Simulation summary

crystal & system & functional & remark & lowest principal elastic dipole moment at charge 0 (positive sign: defect expands the lattice) [eV] & intermediate eigenvalue of the elastic dipole tensor in charge state 0 (positive for lattice expansion) [eV] & largest principal value of the elastic dipole tensor in charge state 0 (positive for lattice expansion) [eV] \\
\hline
beta-Ga2O3 & copper-for-gallium substitution, in its lowest form at each charge & r²SCAN & the supercell may bias an open shell's anisotropy; not checked against measurements & -1.1 & -0.9 & -0.5 \\